DFT results

formula & symmetry & method & remark & energy of mixing from Li4GeO4 and Li4GeS4 in the Cmcm structure [meV/atom] \\
\hline
Li4GeS3O & Cmc21 & GGA-PBE & doubtful: the cell and its end members may not have kept one structure & 55.10 \\
Li8Ge2SO7 & Pm & vdW-DF & - & 47.91 \\